RhFe$_7$ (Fm$\bar{3}$m), in the unit cell of RhNi$_7$ by DFT-PBEsol → magnetic moment per atom 0.99 μB/atom
PtRhCo$_8$ (P4/m), (001)-plane biaxial strain: +1% by DFT-PBEsol → magnetic moment per atom 1.45 μB/atom
NpAsSe (P4/nmm) by DFT (LDA) → magnetic moment per atom 1.19 μB/atom
Mn$_2$SeTe (Pmmn), (001)-plane biaxial strain: +3% by SCAN+rVV10 (remark: not the ground state) → magnetic moment per atom 2.50 μB/atom
HfNi$_4$P$_2$ (P4$_2$/mnm) by DFT-PBE → magnetic moment per atom 0.00 μB/atom
Rb2MnFeC6N6 (Fm-3m), +1% uniaxial strain along [111] by optB86b-vdW+SOC → magnetic moment per atom 0.06 μB/atom
Mn$_3$Si (trimanganese silicide) (P6$_3$/mmc), in the unit cell of Mn$_3$Ge by HISS → magnetic moment per atom 2.61 μB/atom
V2Sn2S7Se (P3m1) by PBEsol+SOC → magnetic moment per atom 0.17 μB/atom